Computed values

Crystal	Method	Remark	Result
monolayer Sb2Te3 contacted by Nb2CS2	r2SCAN+rVV10 with HSE06 band edges	this method failed a lab check: a barrier's change between two contacts, against spectra	electron barrier 0.543 eV; hole barrier 0.191 eV
L21 Co2FeAl (111) on cubic BN (110)	r2SCAN+rVV10 with HSE06 band edges	this method failed a lab check: a barrier's change between two metals on one substrate	electron barrier 2.97 eV; hole barrier 2.82 eV
rhombohedral PdCoO2 (01-12) on cubic BaSnO3 (100)	r2SCAN+rVV10 with HSE06 band edges	this method failed a lab check: a barrier's change between two metals on one substrate	electron barrier 0.194 eV; hole barrier 2.39 eV
Fm-3m Cu(111) on R-3m YOF(0001)	r2SCAN+rVV10 with HSE06 band edges	this method failed a lab check: a barrier's change between two metals on one substrate	electron barrier 3.18 eV; hole barrier 3.48 eV
cubic BaMoO3 (100) on cubic AlSb (100)	r2SCAN+rVV10 with HSE06 band edges	this method failed a lab check: a barrier's change between two metals on one substrate	electron barrier 1.06 eV; hole barrier 0.495 eV
Ir(001) on YAlO3(100) (orthorhombic perovskite structure)	r2SCAN+rVV10 with HSE06 band edges	-	electron barrier 3.82 eV
Pbcn V2C(010) on P63mc AlN(10-10)	r2SCAN+rVV10 with HSE06 band edges	this method failed a lab check: a barrier's change between two metals on one substrate	electron barrier 2.06 eV; hole barrier 3.58 eV
fluorite-type PtIn2 (110) on rhombohedral TiNb3O6 (10-11)	r2SCAN+rVV10 with HSE06 band edges	this method failed a lab check: a barrier's change between two metals on one substrate	electron barrier 0.800 eV; hole barrier 0.548 eV
tetragonal BaNb4O6 (001) on rock-salt MgO (100)	r2SCAN+rVV10 with HSE06 band edges	this method failed a lab check: a barrier's change between two metals on one substrate	electron barrier 3.30 eV; hole barrier 3.39 eV
Cu (001)/Nb2O5 (100) stack	r2SCAN+rVV10 with HSE06 band edges	-	electron barrier 0.373 eV
cubic LiZn (100) on tetragonal ZnF2 (100)	r2SCAN+rVV10 with HSE06 band edges	this method failed a lab check: a barrier's change between two metals on one substrate	electron barrier 0.309 eV; hole barrier 5.84 eV
Be on InP(110)	r2SCAN with HSE06 band edges	this method failed a lab check: a barrier's change between two contacts on one III–V crystal; this method failed a lab check: a barrier's change between two nitrides or other such compounds on Si or Ge	electron barrier -0.00770 eV; hole barrier 1.34 eV
Ti (0001)/Hf-terminated SrHfO3 (101) stack	r2SCAN+rVV10 with HSE06 band edges	-	electron barrier 1.43 eV
TaB2 on InAs(110)	r2SCAN with HSE06 band edges	this method failed a lab check: a barrier's change between two contacts on one III–V crystal; this method failed a lab check: a barrier's change between two nitrides or other such compounds on Si or Ge	electron barrier -0.587 eV; hole barrier 0.837 eV
Fm-3m Co2MnSi(110) on P42/mnm ZnF2(100)	r2SCAN+rVV10 with HSE06 band edges	this method failed a lab check: a barrier's change between two metals on one substrate	electron barrier 1.93 eV; hole barrier 4.22 eV
CsCl-type TbZn (110) on cubic CaSe (100)	r2SCAN+rVV10 with HSE06 band edges	this method failed a lab check: a barrier's change between two metals on one substrate; 4f levels left out	electron barrier 0.384 eV; hole barrier 2.46 eV